First-principles data

Formula  Space group  System  Method  Total spin magnetic moment of the cell [Bohr magnetons]  Largest atomic spin magnetic moment [Bohr magnetons]
orthorhombic calcium hexafluorozirconate  Cmme, #67  Na<sub>Ca</sub> defect, 1 in 4  optB88-vdW  0.984  0.136